First-principles data

Compound  Symmetry  Case  Theory  Calculated energy band gap [eV]
YInF6  Fm-3m, #225  -  HSE06  8.28
Ti3MoN4  P-6m2  -  HSE06  0.00
Pb4SbBiO  I4mm, #107  -  HSE06  0.00
ZnCd4S2Se3  R3m, #160  ε_biax = -2% in the (0001) plane  r2SCAN  1.00
anhydrous copper nitroprusside (FeCuC5N6O)  -  +2.4% (001) biaxial strain, out-of-plane dimension fixed  DSH  6.49
Zn2PBr  I-42d  -1.5% uniaxial strain along [001], other dimensions held  RS-DDH  3.01
CdSc2In  C2/m  -  SOGGA11  0.00
InAl3P2SbAs  Amm2, #38  under 1.5 GPa  SG4  0.00